DFT results

Compound & Symmetry & Case & Method & Result & measured \\
\hline
trigonal S7 Se1 Sn4 & No. 156 & - & r2SCAN+D3(BJ) & E_f -0.58 eV atom⁻¹ & - \\
WC-type WN & - & - & DFT-PBEsol & lattice parameter a 2.841 Å; lattice constant c 2.880 Å; crystal density 16.32 g cm⁻³; average nearest-neighbor distance 2.183 Å; minimum interatomic distance 2.183 Å & a = 2.893, c = 2.826 Å (delta, hexagonal), density = 15940 kg/m³ (hexagonal) \\
GaAl2N3 & Cm & Hg substituting for Al (site 4 of 4), 1 in 12 & PBEsol+D3 & net spin magnetization integrated over the cell 0.977 Bohr magnetons; highest spin magnetic moment among all atomic sites 0.234 Bohr magnetons & - \\
L12 Fe₃Ga & - & (111)-oriented surface, 6.2 Å thick & r2SCAN+rVV10 & N(E) within ~0.2 eV of EF 0.650 states/eV per atom; spin polarization ratio near the Fermi energy -69.99 %; highest spin magnetic moment among all atomic sites 2.775 Bohr magnetons & - \\
hexagonal Mg1 Tl1 Y1 & No. 189 & (101̄0)-oriented surface, 6.5 Å thick & DFT-r2SCAN & N(E) within ~0.2 eV of EF 1.097 states/eV per atom & - \\
wurtzite BP & - & (101̄0)-oriented surface, 8.3 Å thick & HSE06+D3(BJ) & EA 4.14 eV & - \\
B2 PdAl & No. 221 & - & DFT-PBEsol & lattice parameter a 3.044 Å; crystal density 7.853 g cm⁻³; average nearest-neighbor distance 2.636 Å; minimum interatomic distance 2.636 Å & a = 3.043 Å (CsCl type, high-temperature modification, X-ray diffraction), density = 7.812 g/cm³ (cubic, phase stable above 1128 K, X-ray) \\
orthorhombic Ga2 La1 Ni1 & No. 65 & (100)-oriented surface, 4.3 Å thick & DFT-r2SCAN & N(E) within ~0.2 eV of EF 0.972 states/eV per atom & - \\